DFT results

According to r2SCAN+rVV10 on rescaled rev-vdW-DF2 geometries, stepped Rh(211) with one top-plane Rh atom replaced by H (H at the side of the vacancy, vacancy formation included) (remark: the same calculation in rev-vdW-DF2 missed its lab check on pure metals; the slab may have a lower magnetic state) has an E_sub(H_Rh), references ½ H2 gas and solid Rh of -0.32 eV and an E_seg (vs. equivalent site 4.5 Å deep, negative when this site is preferred) of -2.10 eV. According to DFT (r2SCAN), an In atom occupying an Ru site in amorphous Ru37Ta37N26 (site average) (remark: not checked against measurements; a learned potential made the glass; only 2 sites gave a value) has a substitution energy relative to bulk In and bulk Ru of 0.81 eV. At the RPBE on r2SCAN geometries level, Nb on Ta's site in amorphous TaB2 (mean over sites) (remark: not checked against measurements; a learned potential made the glass) shows a substitution energy relative to bulk Nb and bulk Ta of -0.14 eV. According to BEEF-vdW on rescaled rev-vdW-DF2 geometries, a single B_Ni substitutional defect in the first atomic layer of ferromagnetic Ni(111) (remark: the same calculation in rev-vdW-DF2 missed its lab check on pure metals) has a B-for-Ni substitutional energy with μ(B) = E(BH3, gas) − (3/2)E(H2, gas) and μ(Ni) = E(FM bulk Ni) per atom of -0.50 eV and an E_seg (vs. equivalent site 4.0 Å deep, negative when this site is preferred) of -0.44 eV. According to RPBE on r2SCAN geometries, an Hf atom occupying an Cu site in amorphous Cu50Ta50 (site average) (remark: not checked against measurements; a learned potential made the glass; only 2 sites gave a value) has a substitution energy relative to bulk Hf and bulk Cu of 0.60 eV. At the RPBE on rescaled rev-vdW-DF2 geometries level, a single Hf-for-Si substitution 5.4 Å under the terminating Sc plane of ScSi(010) (lattice parameters c < a < b) (remark: the same calculation in rev-vdW-DF2 missed its lab check on pure metals; run without spin, though it may be magnetic) shows a substitution energy E_sub (Hf on the Si site, elemental solid reference states) of 3.67 eV. According to rev-vdW-DF2, substitutional Ge at the Co site 3.8 Å below the Co/Si-terminated CoSi2(110) surface (remark: this method missed its lab check on pure metals) has an E_f(Ge_Co) vs. solid Ge and FM bulk Co of 2.47 eV. At the PBEsol on r2SCAN geometries level, an Au atom occupying an Hf site in amorphous Hf41Si11N48 (site average) (remark: not checked against measurements; a learned potential made the glass) shows a substitution energy relative to bulk Au and bulk Hf of 3.76 eV. According to BEEF-vdW on rescaled rev-vdW-DF2 geometries, substitutional Sc at the Rh site 2.3 Å below the Al/Rh-terminated RhAl(110) surface (remark: the same calculation in rev-vdW-DF2 missed its lab check on pure metals) has a substitution energy E_sub (Sc on the Rh site, elemental solid reference states) of 1.40 eV and an E_seg (vs. equivalent site 4.3 Å deep, negative when this site is preferred) of -0.90 eV. According to RPBE on rescaled rev-vdW-DF2 geometries, Pd in place of one Ni atom 4.4 Å below the Ni-terminated δ-Ni2Si(100) surface (axes b < a < c) (remark: the same calculation in rev-vdW-DF2 missed its lab check on pure metals; the clean slab may be magnetic) has an E_f(Pd_Ni) vs. solid Pd and FM bulk Ni of 0.04 eV. According to r2SCAN+rVV10 on rescaled rev-vdW-DF2 geometries, one Pd_Si substitutional defect at 2.7 Å depth under the h-MoSi2(10-11) surface with Si termination (remark: the same calculation in rev-vdW-DF2 missed its lab check on pure metals) has a substitution energy E_sub (Pd on the Si site, elemental solid reference states) of 1.16 eV and an E_seg (vs. equivalent site 4.5 Å deep, negative when this site is preferred) of -0.37 eV. At the PBEsol on r2SCAN geometries level, an La atom occupying an Ti site in amorphous Ti35Al15N50 (site average) (remark: not checked against measurements; a learned potential made the glass) shows a substitution energy relative to bulk La and bulk Ti of 1.26 eV. At the r2SCAN+rVV10 on rescaled rev-vdW-DF2 geometries level, Ta substituting for one Ru atom at a depth of 0.3 Å in Ru(10-11) (remark: the same calculation in rev-vdW-DF2 missed its lab check on pure metals) shows a substitution energy E_sub (Ta on the Ru site, elemental solid reference states) of -0.83 eV and an E_seg (vs. equivalent site 4.4 Å deep, negative when this site is preferred) of -0.04 eV. At the PBEsol on r2SCAN geometries level, an Ta atom occupying an Nb site in amorphous NbN (site average) (remark: not checked against measurements; a learned potential made the glass) shows a substitution energy relative to bulk Ta and bulk Nb of 0.07 eV. According to RPBE on rescaled rev-vdW-DF2 geometries, Ir in place of one Si atom 1.9 Å below the Si-terminated NbSi2(10-12) surface (remark: the same calculation in rev-vdW-DF2 missed its lab check on pure metals) has a substitution energy E_sub (Ir on the Si site, elemental solid reference states) of 0.81 eV and an E_seg (vs. equivalent site 4.1 Å deep, negative when this site is preferred) of -0.56 eV. According to rev-vdW-DF2, the Al-terminated RuAl(100) slab with Sc substituted at one Al site 5.8 Å below the surface (remark: this method missed its lab check on pure metals) has a substitution energy E_sub (Sc on the Al site, elemental solid reference states) of 0.19 eV.